N substituting for O (site 3 of 3) in Na3InP2O8 (space group C2/m) (1 in 24) was studied in DFT-LDA, where its calculated E<sub>gap</sub> (HOMO-LUMO) equals 0.527 eV.
In substituting for Pb (site 1 of 3) in SrPb3Ti4O12 (space group Amm2) (1 in 6) was studied in HSE06 hybrid DFT, where its calculated E<sub>gap</sub> (HOMO-LUMO) equals 1.275 eV, its total spin magnetic moment of the cell equals 1 Bohr magnetons and its largest local spin magnetic moment μ<sub>spin</sub> equals 0.467 Bohr magnetons.
A neutral Si self-interstitial (Si<sub>i</sub>) in ordered Ge<sub>0.875</sub>Si<sub>0.125</sub> (space group P-4m2) (32-atom host supercell) was studied in DFT-LDA, where its calculated E<sub>gap</sub> (HOMO-LUMO) equals 0.000 eV.
Within mBEEF, a neutral Cd vacancy (site 1 of 2) in CdSnO2 (space group Pmm2) (24-atom cell) (remark: doubtful: a label or description may not fit the structure that was computed) is found to have a calculated E<sub>gap</sub> (HOMO-LUMO) of 0.000 eV.
Within HSE06 hybrid DFT, Ti substituting for Sb (6-fold site) in Sb4Te3 (space group R-3m) (1 in 16) is found to have a calculated E<sub>gap</sub> (HOMO-LUMO) of 0.088 eV, a total spin magnetic moment of the cell of 1 Bohr magnetons and a largest local spin magnetic moment μ<sub>spin</sub> of 0.926 Bohr magnetons.
An Au-for-Ag substitution (Au<sub>Ag</sub>) in scandium silver tin selenide ScAgSn<sub>2</sub>Se<sub>4</sub> (space group P2/m) (substitution level 1/4) was studied in DFT (PBEsol), where its calculated E<sub>gap</sub> (HOMO-LUMO) equals 0.057 eV.
Within DFT (PBEsol), neutral antisite As on the Cd sublattice (As<sub>Cd</sub>) in CdBeGe<sub>2</sub>As<sub>4</sub> (space group I-4) (32-atom host supercell) is found to have a calculated E<sub>gap</sub> (HOMO-LUMO) of 0.000 eV.
Hf substituting for Sc in ScSi2TaO8 (space group I-4) (1 in 4) was studied in HSE06 hybrid DFT, where its calculated E<sub>gap</sub> (HOMO-LUMO) equals 0.000 eV, its total spin magnetic moment of the cell equals 1 Bohr magnetons and its largest local spin magnetic moment μ<sub>spin</sub> equals 0.137 Bohr magnetons.
An As-for-S substitution (As<sub>S</sub>) in ordered Mg<sub>0.5</sub>Hg<sub>0.5</sub>S (space group I-42d) (substitution level 1/16) was studied in HSE12, where its calculated E<sub>gap</sub> (HOMO-LUMO) equals 0.000 eV.
Within r2SCANh, a vanadium-for-Zr substitution in zirconium palladium silicide ZrPdSi (space group Pnma) (substitution level 1/8) is found to have a calculated E<sub>gap</sub> (HOMO-LUMO) of 0.000 eV, a total spin magnetic moment of the cell of 1 Bohr magnetons and a largest local spin magnetic moment μ<sub>spin</sub> of 1.980 Bohr magnetons.
A Rh-for-Ag substitution (Rh<sub>Ag</sub>) in silver gallium telluride AgGaTe<sub>2</sub> (space group I-42d) (substitution level 1/8) was studied in HSE06 hybrid DFT, where its calculated E<sub>gap</sub> (HOMO-LUMO) equals 0.000 eV.
A neutral In vacancy (site 1 of 3) in Sc2In3N5 (space group R3m) (30-atom cell) was studied in DFT (PBEsol), where its calculated E<sub>gap</sub> (HOMO-LUMO) equals 0.165 eV.
An Al-for-Sn substitution (Al<sub>Sn</sub>) (next to 3 Ge and 1 Si) in ordered Sn<sub>0.125</sub>Ge<sub>0.4375</sub>Si<sub>0.4375</sub> (space group Pm) (substitution level 1/4) was studied in GFN1-xTB (tight binding), where its calculated E<sub>gap</sub> (HOMO-LUMO) equals 0.000 eV.
A Te-for-Sn substitution (Te<sub>Sn</sub>) in chalcopyrite SnCdAs<sub>2</sub> (space group I-42d) (substitution level 1/8) was studied in HSE06 hybrid DFT, where its calculated E<sub>gap</sub> (HOMO-LUMO) equals 0.000 eV.
A neutral Se self-interstitial (Se<sub>i</sub>) in SbSe (space group C2/m) (36-atom host supercell) was studied in r2SCAN+D3(BJ), where its calculated E<sub>gap</sub> (HOMO-LUMO) equals 0.000 eV.
the scandium indium manganese oxide ScInMn<sub>2</sub>O<sub>6</sub> (space group R3) was studied in HSE06 hybrid DFT, where its calculated E<sub>gap</sub> (HOMO-LUMO) equals 1.125 eV and its largest local spin magnetic moment μ<sub>spin</sub> equals 4.423 Bohr magnetons.
Within revM06, a P-for-O substitution (P<sub>O</sub>) in H<sub>4</sub>CdCN<sub>2</sub>OCl<sub>2</sub> (space group P-1) (substitution level 1/4) is found to have a calculated E<sub>gap</sub> (HOMO-LUMO) of 3.680 eV, a total spin magnetic moment of the cell of 1 Bohr magnetons and a largest local spin magnetic moment μ<sub>spin</sub> of 0.374 Bohr magnetons.
Neutral antisite As on the Al sublattice (As<sub>Al</sub>) (site 1 of 3) in Al<sub>3</sub>Ga<sub>4</sub>As<sub>6</sub>Sb (space group Cm) (56-atom host supercell) was studied in PBE0-1/3, where its calculated E<sub>gap</sub> (HOMO-LUMO) equals 1.287 eV, its total spin magnetic moment of the cell equals 0.000 Bohr magnetons and its largest local spin magnetic moment μ<sub>spin</sub> equals 0.000 Bohr magnetons.
Na substituting for Sn in stannite Cu2CdSnSe4 (space group I-42m) (1 in 4) was studied in r2SCAN meta-GGA, where its calculated E<sub>gap</sub> (HOMO-LUMO) equals 0.000 eV.
Within HSE06 hybrid DFT, a Rh-for-Pb substitution (Rh<sub>Pb</sub>) in B1 PbS (substitution level 1/16) is found to have a calculated E<sub>gap</sub> (HOMO-LUMO) of 0.000 eV.
P substituting for Se (next to 1 Sb and 2 Y) in K2YSbSe4 (space group P2/m) (1 in 16) was studied in r2SCAN meta-GGA, where its calculated E<sub>gap</sub> (HOMO-LUMO) equals 0.000 eV.
Within HSE12s, Ge substituting for Sb in La3SbO3 (space group P-1) (1 in 4) is found to have a calculated E<sub>gap</sub> (HOMO-LUMO) of 0.000 eV.
Within DFT-LDA, Al<sub>5</sub>Ga<sub>2</sub>GeSb<sub>8</sub> (space group C2) (dopants far apart) is found to have a calculated E<sub>gap</sub> (HOMO-LUMO) of 0.000 eV.
Within rVV10, neutral antisite In on the Ga sublattice (In<sub>Ga</sub>) (site 1 of 3) in Ga<sub>3</sub>In<sub>3</sub>Se<sub>5</sub>Te (space group P3m1) (48-atom host supercell) is found to have a calculated E<sub>gap</sub> (HOMO-LUMO) of 0.027 eV.